Computed values

formula  space group  functional  result
calcium scandate  No. 227  r2SCAN shifted to the HSE06 gap  direct absorption onset at α = 10 μm⁻¹ 6.13 eV; absorption coefficient at 589 nm from direct transitions 0.00 per μm; η_max of an ideal 0.5 μm thick solar cell (direct transitions only) 0.0 %
ZnBaLiKF₆  No. 216  r2SCAN shifted to the HSE06 gap  direct absorption onset at α = 10 μm⁻¹ 9.77 eV; absorption coefficient at 589 nm from direct transitions 0.00 per μm; η_max of an ideal 0.5 μm thick solar cell (direct transitions only) 0.0 %
PuInF₆  No. 225  r2SCAN shifted to the HSE06 gap  direct absorption onset at α = 10 μm⁻¹ 6.76 eV; absorption coefficient at 589 nm from direct transitions 0.00 per μm; η_max of an ideal 0.5 μm thick solar cell (direct transitions only) 0.2 %
LuAgCs₂Br₆  No. 225  r2SCAN+rVV10 shifted to the HSE06 gap  direct absorption onset at α = 10 μm⁻¹ 5.21 eV; absorption coefficient at 589 nm from direct transitions 0.00 per μm; η_max of an ideal 0.5 μm thick solar cell (direct transitions only) 0.0 %
zirconium tribromide  No. 193  r2SCAN+rVV10 shifted to the HSE06 gap  direct absorption onset at α = 10 μm⁻¹ 1.03 eV; η_max of an ideal 0.5 μm thick solar cell (direct transitions only) 24.2 %
Cr₂AcCaO₈  No. 119  r2SCAN+U shifted to the HSE06 gap  direct absorption onset at α = 10 μm⁻¹ 1.82 eV; η_max of an ideal 0.5 μm thick solar cell (direct transitions only) 15.5 %
AlCaNaH₆  No. 216  r2SCAN shifted to the HSE06 gap  direct absorption onset at α = 10 μm⁻¹ 4.89 eV; absorption coefficient at 589 nm from direct transitions 0.00 per μm; η_max of an ideal 0.5 μm thick solar cell (direct transitions only) 0.1 %
ordered RbBr₀.₇₅Cl₀.₂₅  No. 221  r2SCAN+rVV10 shifted to the HSE06 gap  direct absorption onset at α = 10 μm⁻¹ 6.48 eV; absorption coefficient at 589 nm from direct transitions 0.00 per μm; η_max of an ideal 0.5 μm thick solar cell (direct transitions only) 0.0 %
Ba₆PoO₈  No. 225  r2SCAN shifted to the HSE06 gap  direct absorption onset at α = 10 μm⁻¹ 3.88 eV; absorption coefficient at 589 nm from direct transitions 0.00 per μm; η_max of an ideal 0.5 μm thick solar cell (direct transitions only) 0.2 %
GeSe₂O₆  No. 205  r2SCAN shifted to the HSE06 gap  direct absorption onset at α = 10 μm⁻¹ 6.49 eV; absorption coefficient at 589 nm from direct transitions 0.00 per μm; η_max of an ideal 0.5 μm thick solar cell (direct transitions only) 0.0 %
Ba3SiO5  P-43m  r2SCAN shifted to the HSE06 gap  direct absorption onset at α = 10 μm⁻¹ 6.19 eV; absorption coefficient at 589 nm from direct transitions 0.00 per μm; η_max of an ideal 0.5 μm thick solar cell (direct transitions only) 0.0 %
Sm3Sb5O12  I-43m  r2SCAN shifted to the HSE06 gap  direct absorption onset at α = 10 μm⁻¹ 4.28 eV; absorption coefficient at 589 nm from direct transitions 0.00 per μm; η_max of an ideal 0.5 μm thick solar cell (direct transitions only) 0.0 %
CdPd(CN)6  Fm-3m  r2SCAN shifted to the HSE06 gap  direct absorption onset at α = 10 μm⁻¹ 5.97 eV; absorption coefficient at 589 nm from direct transitions 0.00 per μm; η_max of an ideal 0.5 μm thick solar cell (direct transitions only) 0.0 %
strontium yttrium niobate  No. 225  r2SCAN shifted to the HSE06 gap  direct absorption onset at α = 10 μm⁻¹ 5.07 eV; absorption coefficient at 589 nm from direct transitions 0.00 per μm; η_max of an ideal 0.5 μm thick solar cell (direct transitions only) 0.0 %
AlHgLi₂F₈  No. 65  r2SCAN shifted to the HSE06 gap  direct absorption onset at α = 10 μm⁻¹ 1.91 eV; η_max of an ideal 0.5 μm thick solar cell (direct transitions only) 24.3 %
Fr2RbLaF6  Fm-3m  r2SCAN shifted to the HSE06 gap  direct absorption onset at α = 10 μm⁻¹ 8.98 eV; absorption coefficient at 589 nm from direct transitions 0.00 per μm; η_max of an ideal 0.5 μm thick solar cell (direct transitions only) 0.0 %
Cs2NaCmF6  Fm-3m  r2SCAN shifted to the HSE06 gap  direct absorption onset at α = 10 μm⁻¹ 7.81 eV; absorption coefficient at 589 nm from direct transitions 0.00 per μm; η_max of an ideal 0.5 μm thick solar cell (direct transitions only) 0.0 %
VLi₃S₄  No. 215  r2SCAN+rVV10 shifted to the HSE06 gap  direct absorption onset at α = 10 μm⁻¹ 3.50 eV; absorption coefficient at 589 nm from direct transitions 0.00 per μm; η_max of an ideal 0.5 μm thick solar cell (direct transitions only) 1.3 %
Li4GaF7  F-43m  r2SCAN shifted to the HSE06 gap  direct absorption onset at α = 10 μm⁻¹ 9.59 eV; absorption coefficient at 589 nm from direct transitions 0.00 per μm; η_max of an ideal 0.5 μm thick solar cell (direct transitions only) 0.0 %
MoNaRb₂Cl₆  No. 225  r2SCAN+U+rVV10 shifted to the HSE06 gap  direct absorption onset at α = 10 μm⁻¹ 4.62 eV; absorption coefficient at 589 nm from direct transitions 0.00 per μm; η_max of an ideal 0.5 μm thick solar cell (direct transitions only) 0.0 %
SnGeF6  Fm-3m  r2SCAN shifted to the HSE06 gap  direct absorption onset at α = 10 μm⁻¹ 5.47 eV; absorption coefficient at 589 nm from direct transitions 0.00 per μm; η_max of an ideal 0.5 μm thick solar cell (direct transitions only) 0.0 %
AcNaFr₂I₆  No. 225  r2SCAN+rVV10 shifted to the HSE06 gap  direct absorption onset at α = 10 μm⁻¹ 4.94 eV; absorption coefficient at 589 nm from direct transitions 0.00 per μm; η_max of an ideal 0.5 μm thick solar cell (direct transitions only) 0.0 %
magnesium oxide  -  r2SCAN shifted to the HSE06 gap  direct absorption onset at α = 10 μm⁻¹ 7.06 eV; absorption coefficient at 589 nm from direct transitions 0.00 per μm; η_max of an ideal 0.5 μm thick solar cell (direct transitions only) 0.0 %
WMg₃O₆  No. 205  r2SCAN shifted to the HSE06 gap  direct absorption onset at α = 10 μm⁻¹ 5.43 eV; absorption coefficient at 589 nm from direct transitions 0.00 per μm; η_max of an ideal 0.5 μm thick solar cell (direct transitions only) 0.0 %